Calculated properties

Formula & Case & Method & Remark & Result \\
\hline
α-Ga2O3 (R-3c) with Ta on 1.56% of the Ga sites (6.5×10²⁰ cm⁻³) & periodic array of neutral dopants, at the undoped r2SCAN lattice, site symmetry 1, no spin-orbit coupling & TASK on r2SCAN geometries & not checked against measurements; another form is close in energy, and other methods may prefer it; one dopant per cell can't show mixed charge states; dopant states pin the Fermi level, so the carrier count is an estimate & no. of mobile electrons per dopant atom 0.85 \\
cubic In2O3 (space group Ia-3) in which Mo replaces 1.56% of the In atoms (4.8×10²⁰ cm⁻³) & charge-neutral periodic doping, site bonded to 6 oxygen atoms, cell fixed to the undoped r2SCAN lattice, dopant site symmetry -3, no spin-orbit interaction & LAK on r2SCAN geometries & not checked against measurements; another form is close in energy, and other methods may prefer it; one dopant per cell can't show mixed charge states; dopant states pin the Fermi level, so the carrier count is an estimate & no. of mobile electrons per dopant atom 0.29 \\
GaSb (F-43m) with Ge on 3.12% of the Ga sites (5.5×10²⁰ cm⁻³) & periodic array of neutral dopants, at the undoped r2SCAN+rVV10 lattice, no spin-orbit coupling & r2SCAN & not checked against measurements & no. of mobile electrons per dopant atom 1 \\
cubic In2O3 (space group Ia-3) in which Nb replaces 3.12% of the In atoms (9.5×10²⁰ cm⁻³) & charge-neutral periodic doping, site bonded to 6 oxygen atoms, cell fixed to the undoped r2SCAN lattice, dopant site symmetry 2, no spin-orbit interaction & HSE06 on r2SCAN geometries & not checked against measurements; another form is close in energy, and other methods may prefer it; one dopant per cell can't show mixed charge states & no. of mobile electrons per dopant atom 2 \\
GaSb (F-43m) with a substitutional sulfur concentration of 1.1×10²¹ cm⁻³ (6.25% of the antimony sublattice) & neutral dopant repeated periodically, cell clamped at the dopant-free r2SCAN+rVV10 lattice, SO coupling ignored & TASK on r2SCAN geometries & not checked against measurements & no. of mobile electrons per dopant atom 1 \\
Zn2SnO4 (P4122) doped with Si on 3.12% of the Zn sites (7.7×10²⁰ cm⁻³) & charge-neutral periodic doping, site bonded to 4 oxygen atoms, cell fixed to the undoped r2SCAN lattice, dopant site symmetry 2, no spin-orbit interaction & r2SCAN & not checked against measurements; another form is close in energy, and other methods may prefer it & no. of mobile electrons per dopant atom 2 \\
α-Ga2O3 (R-3c) doped with Ge on 3.12% of the Ga sites (1.3×10²¹ cm⁻³) & periodic neutral impurities, r2SCAN lattice of the undoped host, spin-orbit coupling neglected & LAK on r2SCAN geometries & not checked against measurements & no. of mobile electrons per dopant atom 1 \\
BAs (F-43m) with C on 6.25% of the B sites (2.3×10²¹ cm⁻³) & periodic array of neutral dopants, at the undoped r2SCAN lattice, no spin-orbit coupling & HSE06 on r2SCAN geometries & not checked against measurements & no. of mobile electrons per dopant atom 1; theoretical forbidden energy gap of the dopant-free host 1.825 eV \\
BAs (F-43m) at a substitutional Ge doping level of 5.7×10²⁰ cm⁻³ (B-site dopant fraction x = 1.56%) & periodic neutral impurities, r2SCAN lattice of the undoped host, spin-orbit coupling neglected & r2SCAN & not checked against measurements & no. of mobile electrons per dopant atom 1 \\
Cl-substituted 2H-MoSe2 (P63/mmc, 2.08% of Se replaced, N_Cl = 6.7×10²⁰ cm⁻³) & layered bulk, q = 0 dopants in a periodic supercell, cell fixed at the host r2SCAN+rVV10 lattice, dopant site 3m, spin-orbit coupling not included & r2SCAN on r2SCAN+rVV10 geometries & not checked against measurements; another form is close in energy, and other methods may prefer it; one dopant per cell can't show mixed charge states & no. of mobile electrons per dopant atom 1 \\
cubic SrTiO3 (Pm-3m) with Ta on 3.7% of the Ti sites (6.2×10²⁰ cm⁻³) & periodic array of neutral dopants, at the undoped r2SCAN lattice, no spin-orbit coupling & LAK on r2SCAN geometries & not checked against measurements; forms that distort the whole host were lower & no. of mobile electrons per dopant atom 1 \\
CdTe (F-43m) at a substitutional Al doping level of 9.0×10²⁰ cm⁻³ (Cd-site dopant fraction x = 6.25%) & neutral dopant repeated periodically, cell clamped at the dopant-free r2SCAN+rVV10 lattice, SO coupling ignored & TASK on r2SCAN geometries & not checked against measurements & no. of mobile electrons per dopant atom 1 \\